baddeleyite (ZrO2), complex formed by a hafnium-for-zirconium substitution and a vacancy on the oxygen sublattice / HSE (remark: shallow levels aren't counted) / highest stable charge: 2 e / lowest stable charge: -1 e